First-principles data

Re on the Al site in wurtzite aluminium nitride in P63mc was studied in DD-RSH-CAM, where its d_min(Re–N), q = +4 equals 1.80 Å, its off-center displacement of Re (charge state +4) equals 0.03 Å, its d_min(Re–N), q = +3 equals 1.84 Å, its off-center displacement of Re (charge state +3) equals 0.07 Å, its d_min(Re–N), q = +2 equals 1.90 Å and its off-center displacement of Re (charge state +2) equals 0.11 Å.